Calculated properties

compound; symmetry; functional; crystal density [g/cm3]; average nearest-neighbor distance [angstrom]; length of lattice vector a [angstrom]; c-axis length [angstrom]; mean Al-site bond distance (CN = 4) [angstrom]
AlBAsSb; R3m; DFT-PBE; 4.595; 2.250; 3.883; 19.46; 2.496